First-principles data

[PBEsol] Co3FeGe(001) surface (#63), 7.9 Å film: magnetic moment per atom = 1.32 μ_B/atom
[HSE06] AlFeIrNb(110) surface (#216), 8.6 Å film: magnetic moment per atom = 0.52 μ_B/atom
[r2SCAN] Cl5FTl2V (#107): magnetic moment per atom = 0.11 μ_B/atom
[r2SCAN] Au4Er (#87): magnetic moment per atom = 0.58 μ_B/atom
[PBEsol+SOC] Bi2MnP2Ru (#6): magnetic moment per atom = 0.46 μ_B/atom
[HSE06] Ni3Cu (P4/mmm): magnetic moment per atom = 0.51 μ_B/atom
[PBEsol] Dy2AuAl6Si4 (R-3m), (10-11) surface, 3.6 Å film (remark: not the ground state): magnetic moment per atom = 0.72 μ_B/atom
[PBEsol] FeMn2V3 (#123): magnetic moment per atom = 0.06 μ_B/atom
[HSE06] MnScSi(001) surface (#129), 13.3 Å film: magnetic moment per atom = 0.77 μ_B/atom
[HSEsol] FeMnS3(010) surface (#11), 9.7 Å film: magnetic moment per atom = 1.00 μ_B/atom
[r2SCAN] Fe2GeMnN (#140): magnetic moment per atom = 1.20 μ_B/atom
[optB88-vdW] CoFeNi2(11-20) surface (#164), 3.7 Å film: magnetic moment per atom = 1.54 μ_B/atom
[HISS] BaCoO3 (Cmcm): magnetic moment per atom = 0.60 μ_B/atom
[r2SCAN] FeIr2Ni8(110) surface (#12), 6.8 Å film: magnetic moment per atom = 1.02 μ_B/atom
[PBEsol] AlFe2Mo(110) surface (#225), 6.1 Å film (remark: not the ground state): magnetic moment per atom = 0.00 μ_B/atom
[r2SCAN] CoIr2Zn, (110)-oriented slab, about 8 Å thick, with Ru for the outermost Co: magnetic moment per atom = 0.52 μ_B/atom
[r²SCAN+D3(BJ)] GeTe3Ti (#148), two-dimensional structure, 1 layer: magnetic moment per atom = 0.20 μ_B/atom
[PBEsol] Co4Fe(0001) surface (#166), 12.0 Å film: magnetic moment per atom = 1.95 μ_B/atom
[PBEsol] RhCo (P4mm), (110) surface, 3.7 Å film: magnetic moment per atom = 1.28 μ_B/atom
[r2SCAN] CoNi5 (#123): magnetic moment per atom = 0.91 μ_B/atom
[HSE06] Zr3CoAl3Sn2 (P-62m), (10-10) surface, 6.0 Å film: magnetic moment per atom = 0.02 μ_B/atom
[PBEsol] Ga3Ge2La3Mn(10-10) surface (#189), 12.4 Å film (remark: not the ground state): magnetic moment per atom = 0.28 μ_B/atom
[r2SCAN] MnIr3Al2 (P-3m1), (10-10) surface, 14.7 Å film: magnetic moment per atom = 0.71 μ_B/atom
[PBEsol] Ce2S3 (Pnma), (010) surface, 7.9 Å film: magnetic moment per atom = 0.40 μ_B/atom
[HSE06] Ga2Mn3Zn2 (#12): magnetic moment per atom = 1.50 μ_B/atom
[HSE06] Mn2Zn5, (001)-oriented slab, about 10 Å thick ({11-23} on the underlying hexagonal axes), with Cr for the outermost Mn: magnetic moment per atom = 1.19 μ_B/atom
[HSE06] RhCo3Ni2 (P3m1), (11-20) surface, 6.3 Å film: magnetic moment per atom = 1.46 μ_B/atom
[HSE06] Cr2PdTe6 (P-31m), sheet, 2 layers: magnetic moment per atom = 0.61 μ_B/atom
[PBEsol] Au5Co(101) surface (#123), 11.1 Å film: magnetic moment per atom = 0.32 μ_B/atom
[WC] Co3RhY2 (#166) (remark: not the ground state): magnetic moment per atom = 0.38 μ_B/atom
[TASK] Co2AuCuN (P4/mmm): magnetic moment per atom = 0.65 μ_B/atom
[HSE06] C2CrTa(110) surface (#123), 10.8 Å film: magnetic moment per atom = 0.64 μ_B/atom